Q: What does HSE06 hybrid DFT give for trigonal CSi6Sn (P3m1) (at 10 GPa)?
A: The density of states within about 0.2 eV of the Fermi energy is 0.114 states/eV per atom.

Task: estimate the HISS result for tetragonal Mo4NbTaW2 (P4/mmm).
Answer: density of states within about 0.2 eV of the Fermi energy 0.332 states/eV per atom

Task: estimate the r2SCAN meta-GGA result for tetragonal Sc2Se (P4/nmm) (on the lattice of Sc2S).
Answer: density of states within about 0.2 eV of the Fermi energy 0.698 states/eV per atom

Task: estimate the r2SCAN+rVV10 result for cubic CoLa3Sn (Pm-3m) (+0.8% biaxial strain in the (111) plane).
Answer: density of states within about 0.2 eV of the Fermi energy 0.682 states/eV per atom